At the DD-r2SCAN level, Li on Zn's site next to a vacancy of O in InGaZnO4 (P2/m) (with its cations ordered, in its lowest form at each charge) (remark: not checked against measurements) shows a relaxation volume of the defect with charge +1, electron chemical potential at the VBM of -1.2 Å3, a charge-state +1 relaxation volume, Fermi level pinned to the conduction band edge of 2.5 Å3, a sensitivity of the defect formation energy to biaxial tensile strain in the (001) plane, charge state +1, electron chemical potential at the VBM of -12 meV/% and a dE^f/dε under [100] uniaxial tension, charge state +1, E_F = E_V of -17 meV/%.